crystal; case; theory; remark; fluorine partial atomic charge (IAO scheme, ground state) [e]
polar-oriented GaN with SiO₂ overlayers; "added F atom (bonded to 1 Si at 1.68 Å and 1 Ga at 2.12 Å with an angle of 118°; 1.0 Å into the amorphous SiO2 from the interface at the Ga face (0001) of GaN) at an O vacancy with added F (charge +1; 1.0 Å into the amorphous SiO2 from the interface at the Ga face (0001) of GaN) in a stack"; DFT-HSE06; one small model of the interface; -0.47